Computed values

r2SCAN with HSE06 band edges run on T2-MgAl2C2 [P-3m1], Al vacancy, at the chemical potential limit most favorable to the defect finished: formation energy with the Fermi level at midgap = 2.88 eV
r2SCAN with HSE06 band edges run on α-SrCN2, Sr-site Na (remark: further charges may be stable) finished: no. of unpaired e⁻ (charge 0) = 1, no. of unpaired e⁻ (charge -1) = 0.00
r²SCAN run on Ag3 N1 O3 Se1 [R3c], N/O site exchange, charge: 0 finished: E_f (close antisite pair) = 0.62 eV
r2SCAN+rVV10 run on zinc-blende GaSb [F-43m], (100) surface, ending in half a plane of Ga over Sb finished: depth of empty surface states below the conduction band minimum = 0.25 eV, scalar surface stress ½ Tr f (positive if tensile) = 0.3 N/m
r2SCAN with HSE06 band edges run on O4 Sn1 Ti1 [Cm], Sn-site Fe, Wyckoff position 2a (0.68, 0, 0.65) (remark: further charges may be stable) finished: emission FWHM at room temperature for electron capture in charge state 0 = 0.72 eV
HSE06 run on beta-Ga2O3 [C2/m], Ca–Cl complex (Ca_Ga–Cl_O) finished: binding energy of the complex for Fermi level at the host's own trapped hole's level (energy cost of separating the pair) = 0.09 eV, binding energy of the complex for Fermi energy at mid-gap (energy cost of separating the pair) = 0.49 eV, binding energy of the complex for Fermi energy at the conduction band edge (energy cost of separating the pair) = 0.49 eV, binding energy of the complex for neutral defects (energy cost of separating the pair) = 3.90 eV
r2SCAN with HSE06 band edges run on cubic spinel ZnAl2S4, S-site F (remark: further charges may be stable) finished: transition level (+1/−1) above Ev = 3.24 eV, transition level (+1/−1) below Ec = 0.19 eV
r2SCAN with HSE06 band edges run on pucherite (BiVO4), H at an interstitial site finished: no-phonon line energy for hole trapping by the defect in charge state 0 = 2.63 eV, reorganization energy for hole capture by the q = 0 defect = 0.90 eV, average phonon energy for hole capture in charge state 0 = 72 meV, lower-bound Huang-Rhys factor for capture of a hole by the defect with charge 0 = 12.6, crossing-point barrier for nonradiative multiphonon hole capture by the center in charge state 0 = 0.82 eV, PL peak position for radiative hole capture by the 0 charge state = 1.72 eV
r2SCAN+rVV10 with HSE06 band edges run on Ba2 In1 Sb1 Se5 [Cmc2_1], Ba-site K, lattice site 4a (0 0.13 0.38), growth environment most favourable for its incorporation (remark: By its imaginary polar vibration the perfect crystal would distort at 0 K, and these numbers are for the undistorted form) finished: formation energy in the +1 charge state with the Fermi level at the valence band maximum = 1.18 eV, formation energy in the 0 charge state with the Fermi level at the valence band maximum = 0.59 eV, formation energy in the -1 charge state with the Fermi level at the valence band maximum = 0.59 eV
r2SCAN+rVV10 run on alpha-SnO, Cu at infinite dilution (remark: it replaces Sn; with a chemical potential of 0.0 eV for the replaced atom) finished: heat of solution ΔH_sol from the pure element = 1.79 eV
r²SCAN run on Bi2 O2 Te1 [I4/mmm], (101) surface plane, Bi-terminated, with O beneath finished: perpendicular relaxation of the outermost bismuth atoms away from the slab's central plane = -0.25 Å
r2SCAN with HSE06 band edges run on Ca1 O5 Si2 [P-1], Ca interstitial, at the chemical potential limit most favorable to the defect (remark: further charges may be stable) finished: formation energy with the Fermi level at midgap = 5.55 eV
HSE06 run on ordered In0.5Ga0.5As [I-42d], (101) surface plane, terminated by half a layer of As, with In beneath, from the bulk band edges finished: EA = 4.09 eV
r²SCAN run on infinite-layer CaCuO2, (001) surface plane, terminated by half a layer of CuO2, with Ca beneath finished: surface energy per unit area = 1.37 J/m2
r2SCAN with HSE06 band edges run on Ru1 Te2 [Pa-3], Te-site N, at the chemical potential limit most favorable to the defect (remark: further charges may be stable) finished: formation energy with the Fermi level at midgap = 3.56 eV
r2SCAN+U run on fluorite-type CoF2, (110) surface plane, CoF2-terminated, with CoF2 beneath finished: depth of empty surface states below the conduction band minimum = 0.38 eV, scalar surface stress ½ Tr f (positive if tensile) = 1.8 N/m
r²SCAN run on C15 LaNi2, (111) surface plane, terminated by half a layer of La, with Ni beneath finished: vacuum work function = 3.09 eV
r²SCAN run on Cu1 Ga2 Zr1 [P4/mmm], (100) surface plane, CuGa-terminated, with ZrGa beneath finished: vacuum work function = 4.19 eV
r²SCAN run on Al3 Hf2 [Fdd2], (010) surface plane, Al-terminated, with Hf beneath finished: surface energy per unit area = 2.20 J/m2
HSE06 run on VSiO3 [C2/c], (110) surface, ending in O over V, from the bulk band edges finished: E_vac − E_VBM = 4.84 eV
r2SCAN with HSE06 band edges run on Mg3ZnS4 [P-43m], S vacancy finished: free-to-bound emission linewidth at room temperature (hole capture in charge state +1) = 0.63 eV
r2SCAN+rVV10 run on Ti4CTe5 [C2/m] finished: exfoliation energy = 28.3 meV/Å², E_exf = 75 meV per atom, Fermi-level DOS of the isolated layer = 0.47 per eV per atom, monolayer WF = 4.65 eV, layer thickness between outermost atomic planes = 5.51 Å
r²SCAN run on Ru4 Ti3 Zn1 [R-3m], (0001) surface plane, terminated by half a layer of Zn, with Ru beneath finished: scalar surface stress ½ Tr f (positive if tensile) = 2.0 N/m
r²SCAN run on FeB-type TiB, (101) surface plane, Ti-terminated, with Ti and B beneath finished: scalar surface stress ½ Tr f (positive if tensile) = 2.1 N/m
r2SCAN with HSE06 band edges run on ScAlO3 perovskite [Pnma], Eu on Sc's site finished: donor level (+1/0) above Ev = 0.79 eV, donor level (+1/0) below Ec = 5.78 eV, acceptor level (0/−1) above Ev = 4.23 eV, acceptor level (0/−1) below Ec = 2.34 eV
r2SCAN+rVV10 run on BaLaAuSeS2 [Cmcm], self-trapped electron (remark: no self-trapped carrier was found) finished: polaron self-trapping energy = 0.00 eV
HSE06 run on monoclinic ZrO2 [P21/c], N on O's site next to Ta on Zr's site finished: transition level (+5/+3) above Ev = 1.23 eV, transition level (+5/+3) below Ec = 3.98 eV, transition level (+3/0) above Ev = 1.57 eV, transition level (+3/0) below Ec = 3.63 eV, acceptor level (0/−1) above Ev = 4.92 eV, acceptor level (0/−1) below Ec = 0.29 eV
HSE06 run on wurtzite GaN [P6_3mc], Al–B complex (Al_Ga–B_Ga) finished: net spin moment at charge +1 = 1 μB, net spin moment at charge 0 = 0 μB
r2SCAN with HSE06 band edges run on stannite Cu2ZnGeS4, Zn-site Al, at the chemical potential limit most favorable to the defect finished: formation energy with the Fermi level at midgap = 0.65 eV
r2SCAN with HSE06 band edges run on Ga4 O7 Sn1 [Pmn2_1], H at an interstitial site finished: transition level (+1/−1) above Ev = 3.05 eV, transition level (+1/−1) below Ec = 0.85 eV
HSE06 run on orthorhombic Ca2Si, (101) surface plane, CaSi-terminated, with Ca beneath, from the bulk band edges finished: E_vac − E_VBM = 3.22 eV
r2SCAN with HSE06 band edges run on Ag1 S3 Sn1 Y1 [Pnma], Y vacancy, at the chemical potential limit most favorable to the defect (remark: further charges may be stable) finished: formation energy in the +1 charge state with the Fermi level at the valence band maximum = 1.83 eV, formation energy in the -1 charge state with the Fermi level at the valence band maximum = 2.40 eV, formation energy in the -3 charge state with the Fermi level at the valence band maximum = 3.23 eV